## AlIrFeNb in No. 216
HISS results
remark: doubtful: the run may have ended in a false, metastable or unconverged electronic or spin state
magnetic moment: 0.25 μB/atom

## CuBaSi in No. 187, Pd on the Cu site, on 1 of 12 sublattice sites
GGA-PBEsol results
density of states within about 0.4 eV of the Fermi level: 0.745 states/eV per atom

## (101) Zn4Au5Ge surface in No. 123, 9.4 Å thick
vdW-DF results
work function: 4.01 eV

## Al2Ru in No. 139, Pb on the Ru site, on 1 of 16 sublattice sites
PET-OMAD-S (machine-learned potential) results
substitution energy: 5.52 eV

## Ti3Al4C6 in No. 166, neutral C-site vacancy (next to 3 Al and 3 Ti), vs. pure elements, 52 atoms/cell
GGA-PBEsol results
formation energy: 0.50 eV

## Cr3KS5 in No. 12, neutral S-site vacancy (site 4 of 5), 36-atom simulation cell
TASK results
remark: not the ground state
net spin moment of the cell: 38 μB
largest spin moment on one atom: 3.719 μB

## AlCu2BS4 in No. 82, Zn on the Al site, on 1 of 4 sublattice sites
HSE results
remark: doubtful
net spin moment of the cell: 0.250 μB
largest spin moment on one atom: 0.019 μB

## Mg3MnO4 in Cmmm
HISS results
calculated widest gap near the Fermi level: 5.132 eV
calculated gap between filled and empty levels: 5.132 eV
largest spin moment on one atom: 4.430 μB